{"formula": "orthorhombic lanthanum indium oxide", "sg": "Pnma", "case": "-1.5% uniaxial strain along [100]", "xc": "DFT (PBEsol)", "lowest zone-centre optic mode frequency (negative when imaginary) [cm^-1]": 66.32, "relative permittivity ε_r (electronic contribution, averaged over directions)": 4.939, "n_∞ (orientational average)": 2.222}